DFT results

1. PtTi6N4 (Cmcm): r2SCAN meta-GGA absorption cross section per unit volume of a small sphere in water from 400 to 700 nm 19 μm²/μm³, absorption cross section per unit volume of a small sphere in water from 700 to 1350 nm 5.0 μm²/μm³
2. hexagonal Zn4NiY (P-6m2): r2SCAN meta-GGA absorption cross section per unit volume of a small sphere in water from 400 to 700 nm 19 μm²/μm³, absorption cross section per unit volume of a small sphere in water from 700 to 1350 nm 6.9 μm²/μm³
3. cubic Pd5NiSe8 (F-43m): r2SCAN meta-GGA absorption cross section per unit volume of a small sphere in water from 400 to 700 nm 20 μm²/μm³, absorption cross section per unit volume of a small sphere in water from 700 to 1350 nm 4.6 μm²/μm³
4. cubic CuPdCa2 (Fm-3m): r2SCAN meta-GGA absorption cross section per unit volume of a small sphere in water from 400 to 700 nm 39 μm²/μm³, absorption cross section per unit volume of a small sphere in water from 700 to 1350 nm 5.0 μm²/μm³
5. InSb2Te (C2/m): r2SCAN+rVV10 absorption cross section per unit volume of a small sphere in water from 400 to 700 nm 9.4 μm²/μm³, absorption cross section per unit volume of a small sphere in water from 700 to 1350 nm 2.1 μm²/μm³
6. orthorhombic InAgHf (Pmmn): r2SCAN meta-GGA absorption cross section per unit volume of a small sphere in water from 400 to 700 nm 16 μm²/μm³, absorption cross section per unit volume of a small sphere in water from 700 to 1350 nm 7.0 μm²/μm³
7. tetragonal Al2VHf (P4/mmm): r2SCAN meta-GGA absorption cross section per unit volume of a small sphere in water from 400 to 700 nm 15 μm²/μm³, absorption cross section per unit volume of a small sphere in water from 700 to 1350 nm 4.8 μm²/μm³
8. orthorhombic RhTi (Cmcm): r2SCAN meta-GGA absorption cross section per unit volume of a small sphere in water from 400 to 700 nm 9.4 μm²/μm³, absorption cross section per unit volume of a small sphere in water from 700 to 1350 nm 3.8 μm²/μm³
9. BaCu5GaP2 (P4/mmm): r2SCAN meta-GGA absorption cross section per unit volume of a small sphere in water from 400 to 700 nm 18 μm²/μm³, absorption cross section per unit volume of a small sphere in water from 700 to 1350 nm 9.7 μm²/μm³
10. trigonal AuNi2Se3 (P-3m1): r2SCAN meta-GGA absorption cross section per unit volume of a small sphere in water from 400 to 700 nm 17 μm²/μm³, absorption cross section per unit volume of a small sphere in water from 700 to 1350 nm 3.8 μm²/μm³
11. hexagonal PdCaGe (P-62m): r2SCAN meta-GGA absorption cross section per unit volume of a small sphere in water from 400 to 700 nm 22 μm²/μm³, absorption cross section per unit volume of a small sphere in water from 700 to 1350 nm 5.9 μm²/μm³
12. cubic Co8NiS8 (Fm-3m): r2SCAN meta-GGA absorption cross section per unit volume of a small sphere in water from 400 to 700 nm 19 μm²/μm³, absorption cross section per unit volume of a small sphere in water from 700 to 1350 nm 4.8 μm²/μm³
13. Zr4NiPd (Cmmm): r2SCAN meta-GGA absorption cross section per unit volume of a small sphere in water from 400 to 700 nm 14 μm²/μm³, absorption cross section per unit volume of a small sphere in water from 700 to 1350 nm 3.7 μm²/μm³
14. Y6C3OS2 (C2/m): r2SCAN meta-GGA absorption cross section per unit volume of a small sphere in water from 400 to 700 nm 13 μm²/μm³, absorption cross section per unit volume of a small sphere in water from 700 to 1350 nm 4.7 μm²/μm³
15. orthorhombic Cd2OSe (Pnma): r2SCAN meta-GGA absorption cross section per unit volume of a small sphere in water from 400 to 700 nm 4.6 μm²/μm³, absorption cross section per unit volume of a small sphere in water from 700 to 1350 nm 2.0 μm²/μm³
16. Y2ScRhGa3Sn2 (Amm2): r2SCAN meta-GGA absorption cross section per unit volume of a small sphere in water from 400 to 700 nm 11 μm²/μm³, absorption cross section per unit volume of a small sphere in water from 700 to 1350 nm 3.5 μm²/μm³
17. orthorhombic InZnNb6 (Cmmm): r2SCAN meta-GGA absorption cross section per unit volume of a small sphere in water from 400 to 700 nm 11 μm²/μm³, absorption cross section per unit volume of a small sphere in water from 700 to 1350 nm 3.5 μm²/μm³
18. rhombohedral Au2Pt (R-3m): r2SCAN meta-GGA absorption cross section per unit volume of a small sphere in water from 400 to 700 nm 20 μm²/μm³, absorption cross section per unit volume of a small sphere in water from 700 to 1350 nm 4.2 μm²/μm³
19. orthorhombic Zn2Y3Si3 (Cmcm): r2SCAN meta-GGA absorption cross section per unit volume of a small sphere in water from 400 to 700 nm 15 μm²/μm³, absorption cross section per unit volume of a small sphere in water from 700 to 1350 nm 7.6 μm²/μm³
20. monoclinic Hf6C3ON2 (C2/m): r2SCAN meta-GGA absorption cross section per unit volume of a small sphere in water from 400 to 700 nm 37 μm²/μm³, absorption cross section per unit volume of a small sphere in water from 700 to 1350 nm 4.5 μm²/μm³
21. hexagonal Ga2Ni3Hf (P63/mmc): r2SCAN meta-GGA absorption cross section per unit volume of a small sphere in water from 400 to 700 nm 16 μm²/μm³, absorption cross section per unit volume of a small sphere in water from 700 to 1350 nm 7.4 μm²/μm³
22. tetragonal In3NiLa (I4mm): r2SCAN meta-GGA absorption cross section per unit volume of a small sphere in water from 400 to 700 nm 15 μm²/μm³, absorption cross section per unit volume of a small sphere in water from 700 to 1350 nm 6.2 μm²/μm³
23. orthorhombic Ag4TeS (Imma): r2SCAN meta-GGA absorption cross section per unit volume of a small sphere in water from 400 to 700 nm 11 μm²/μm³, absorption cross section per unit volume of a small sphere in water from 700 to 1350 nm 4.8 μm²/μm³
24. Ti2SbP (P63/mmc): r2SCAN meta-GGA absorption cross section per unit volume of a small sphere in water from 400 to 700 nm 12 μm²/μm³, absorption cross section per unit volume of a small sphere in water from 700 to 1350 nm 5.6 μm²/μm³